Cd2Zn3S2Se3 (Imm2) by PET-OMAD-S+D3(BJ) (machine-learned potential) → atomic volume 22 Å³ per atom